{"formula": "hexagonal Si2V", "sg": "P6_222", "case": "C_i, most favorable position, C surrounded by 4 Si and 4 V atoms, supplied by CH4 decomposition with H2 evolution", "xc": "r2SCAN", "remark": "not checked against measurements", "solution energy without ZPE correction [eV]": 4.08, "solution energy E_sol including zero-point energy [eV]": 3.52}
{"formula": "cubic Ni3Si", "sg": "Pm-3m", "case": "In_Ni, Δμ_i ≤ 0 and vacancy E_f ≥ 0 as the only bounds on the rich limits, no limits from other compounds", "xc": "optB86b-vdW on r²SCAN geometries", "remark": "not checked against measurements", "dissolution energy of In from bulk In (Ni-rich) [eV]": 1.86, "dissolution energy of In from bulk In (Si-rich) [eV]": 1.26}
{"formula": "hexagonal CW", "sg": "P-6m2", "case": "B_i, lowest-energy site, B coordinated by 3 C, B from B2H6 with H2 released", "xc": "r²SCAN+rVV10 on rescaled r²SCAN geometries", "remark": "not checked against measurements", "solution energy without ZPE correction [eV]": 0.84, "energy of solution corrected for zero-point vibrations using r2SCAN frequencies [eV]": 0.53}
{"formula": "orthorhombic Si2Zr", "sg": "Cmcm", "case": "Ir_Zr, Δμ_i ≤ 0 and vacancy E_f ≥ 0 as the only bounds on the rich limits, no limits from other compounds", "xc": "optB86b-vdW on r²SCAN geometries", "remark": "not checked against measurements", "dissolution energy of Ir from bulk Ir (Zr-rich) [eV]": 2.56, "dissolution energy of Ir from bulk Ir (Si-rich) [eV]": 0.55}
{"formula": "Ga_i in amorphous W4N", "case": "inserted into the largest voids, then relaxed, average over sites", "xc": "r2SCAN", "remark": "not checked against measurements; a learned potential made the glass; the glass settled further at some sites", "solution energy relative to bulk Ga [eV]": 0.75}
{"formula": "tetragonal O2Ru", "sg": "P4_2/mnm", "case": "S bound to the Ru vacancy, Ru vacancy creation plus S insertion beside 3 O, chemical potentials set by S2 gas and pure ruthenium", "xc": "r2SCAN", "remark": "not checked against measurements; run without spin, though r2SCAN would give the crystal moments", "solution energy without ZPE correction [eV]": 2.09, "solution energy E_sol including zero-point energy [eV]": 2.16}
{"formula": "hexagonal MoP", "sg": "P-6m2", "case": "Zn_P, Δμ_i ≤ 0 and vacancy E_f ≥ 0 as the only bounds on the rich limits, no limits from other compounds", "xc": "RPBE on r²SCAN geometries", "remark": "not checked against measurements", "dissolution energy of Zn from bulk Zn (Mo-rich) [eV]": 0.83, "dissolution energy of Zn from bulk Zn (P-rich) [eV]": 2.08}
{"formula": "cubic NiSi2", "sg": "Fm-3m", "case": "Ca_Ni", "xc": "PBEsol on r²SCAN geometries", "remark": "not checked against measurements", "heat of solution of calcium (references: bulk Ca and bulk Ni) [eV]": 5.42}
{"formula": "hexagonal NTa", "sg": "P-6m2", "case": "Cl bound to the N vacancy, Cl coordination: 6 Ta + 8 N, incl. E_f of the N vacancy, μ_Cl from Cl2(g), μ_N from elemental N", "xc": "PBEsol on rescaled r²SCAN geometries", "remark": "not checked against measurements", "solution energy without ZPE correction [eV]": 5.38, "energy of solution corrected for zero-point vibrations using r2SCAN frequencies [eV]": 5.45}
{"formula": "Sn_i in amorphous Zr2Al2O7", "case": "net charge +4, Fermi energy at midgap, cell average over ground-state sites", "xc": "PBEsol on r²SCAN geometries", "remark": "not checked against measurements; a learned potential made the glass", "solution energy relative to bulk Sn [eV]": 1.39, "solution energy with a gas-phase Sn atom as reference [eV]": -2.18}
{"formula": "cubic CTa", "sg": "Fm-3m", "case": "Br_i, most stable site: Br substituting for C with the C atom pushed out, Br with 6 C and 6 Ta neighbours, C atoms relaxed off their lattice sites, relative to gaseous Br2", "xc": "RPBE on rescaled r²SCAN geometries", "remark": "not checked against measurements; the small cell strains the interstitial, raising its energy", "solution energy without ZPE correction [eV]": 10.65, "energy of solution corrected for zero-point vibrations using r2SCAN frequencies [eV]": 10.69}
{"formula": "tetragonal IrO2", "sg": "P4_2/mnm", "case": "Sb_Ir", "xc": "r2SCAN", "remark": "not checked against measurements", "heat of solution of antimony (references: bulk Sb and bulk Ir) [eV]": -1.35}